Simulation summary

DFT (r2SCAN) gives AlMo3O6 (R-3) (remark: the magnetic order is undecided) a maximum local magnetic moment of 0.11 Bohr magnetons, a net magnetization of 0.00 T and an energy advantage of parallel spin alignment over the best alternative arrangement of 0.0 meV per magnetic atom.

r2SCAN+U predicts that andalusite-type Al2GeO5 has a calculated Eg^dir of 3.80 eV.

r2SCAN+rVV10 gives Cu3SF (P21, no. 4) a magnetic moment of 0.0 μB per atom.

DFT (r2SCAN) predicts that V8BC13H13Se16 (P3) (remark: the magnetic order is undecided) has a maximum local magnetic moment of 1.25 Bohr magnetons, a net magnetization of 0.14 T, an unsigned degree of spin polarisation at EF of 74 % and an energy advantage of parallel spin alignment over the best alternative arrangement of 0.0 meV per magnetic atom.

DFT (r2SCAN) gives Zn3Pd2Co2 (I4/mmm, no. 139) a compression modulus of 160 GPa.

DFT (r2SCAN) predicts that the (001) face of Fe5YP3 (Pnma, no. 62) has a surface energy of 1.6 J/m².

DFT (r2SCAN) predicts that Zn3Mn2V5 (Pmma, no. 51) (spin-unpolarized) has a crystal density of 7.34 g/cm3, an atomisation energy per atom of 3.47 eV/atom and an electronic DOS g(EF) of 0.538 per eV per atom.

r2SCAN+rVV10 predicts that HfFeNS2 (P321, no. 150) has a calculated band gap of 0.3 eV.

r2SCAN+U gives SrMnGeO5 (P43) a crystal density of 4.82 g/cm3 and an energy relative to competing phases of -25 meV atom⁻¹.

DFT (r2SCAN) predicts that HfInZnN3 (Pm, no. 6) has a magnetic moment of 0.0 μB per atom.

r2SCAN+rVV10 predicts that CoAg4S3 (Pca21, no. 29) has an atomic volume of 18 A^3/atom.

r2SCAN+U+rVV10 gives Co2O3 (I-4m2, no. 119) an atomic volume of 12 A^3/atom.

DFT (r2SCAN) gives PtNi9 (P4/mmm, no. 123) a compression modulus of 221 GPa.

DFT (r2SCAN) predicts that W3Ge2 (I4/mmm, no. 139) has a magnetic moment of 0.0 μB per atom.

r2SCAN+D4 predicts that TeO2 (Pbcn, no. 60) has a calculated band gap of 3.4 eV. When TeO2 (amorphous) is measured, the optical gap is 3.37 eV.

r2SCAN+rVV10 gives Hf2AgSe4 (C2/c, no. 15) a ΔEf of -1.3 eV/atom.